## BaMgAl3 (space group I-4m2), ε_[100] = +1%, uniaxial
PBEsol results
mean density of states in a window of roughly ±0.2 eV centred on EF: 0.365 states/eV per atom
energy difference ΔE with respect to the unstrained lattice: 0.536 meV/atom
uniaxial tensile stress (negative in compression): 0.711 GPa